First-principles data

Formula & Symmetry & Case & Functional & Theoretical bandgap energy [eV] & experimental value \\
\hline
(11-20) NbZrHf$_2$N$_3$ surface & R3m, rhombohedral & 6.3 Å film & PBEsol & 0.00 & - \\
(100) InCaO$_2$Cl surface & C2/m, monoclinic & 10.8 Å film & HISS & 4.07 & - \\
Zr2TiNbN4 & P4mm & (110) surface, 8.9 Å film & HSE06 & 0.00 & - \\
Pb2SnSTe2 & Cm & - & HSE03 & 0.48 & - \\
(001) Ga$_4$CoCa surface & Pmma, orthorhombic & 6.8 Å film & HSE06 & 0.00 & - \\
(100) ordered Ta$_{0.5}$Nb$_{0.5}$Mo surface & Cmm2, orthorhombic & 9.5 Å film & r2SCAN & 0.00 & - \\
(100) MgCaGe surface & Pnma, orthorhombic & 18.5 Å film & r2SCAN+rVV10 & 0.29 & - \\
Bi$_2$Ba$_3$S$_8$ & P-3m1, trigonal & - & MS1 & 0.67 & - \\
φ-In$_2$Ag & I4/mcm, tetragonal & - & LDA & 0.00 & band gap = 0 eV (C16, a metal, no gap) \\
(101) GaAuSe$_2$ surface & P4$_2$/m, tetragonal & 8.8 Å film & HSEsol & 3.04 & - \\
(010) Si surface & P2$_1$/m, monoclinic & 5.8 Å film, hydrogen-capped & N12-SX & 3.14 & bulk Si (cubic, Fd-3m): band gap = 1.11 eV \\
Ce4CuPt3In2 & Amm2 & - & HSE06 & 0.00 & - \\